Simulation summary

Cs2BaMnBr6 (P-3m1) by r2SCAN meta-GGA (remark: without LO-TO splitting) -> top zone-centre optical mode 179 1/cm